Hf2TaNbO8 (space group Cmm2)
functional: r²SCAN
N(E) within ~0.4 eV of EF: 0.558 states/eV per atom

TiPt5P (space group P4/mmm), neutral Ti self-interstitial (Ti(i)), 28-atom simulation cell
functional: HISS
N(E) within ~0.4 eV of EF: 0.542 states/eV per atom